Calculated properties

compound, symmetry, system, method, result
tetragonal Sc4GeS3, I4/mmm, "(101)-oriented surface, half a plane of ScS termination above ScS and ScGe", DFT (r2SCAN), outward displacement of the outermost S atoms relative to the slab centre 0.09 Å; outward displacement of the outermost Sc atoms relative to the slab centre -0.21 Å
tetragonal Sc3Ag4, I4/mmm, "(001)-oriented surface, Sc termination above Ag, Ag, Sc and Ag", DFT (r2SCAN), outward displacement of the outermost Sc atoms relative to the slab centre -0.09 Å
orthorhombic FePO4, Cmcm, "(112)-oriented surface, O termination above O, O and PO", r2SCAN+U, outward displacement of the outermost O atoms relative to the slab centre 0.01 Å
In3BiTe, P21/m, "(001) surface, ending in In over Te", r2SCAN+rVV10, outward displacement of the outermost In atoms relative to the slab centre -0.39 Å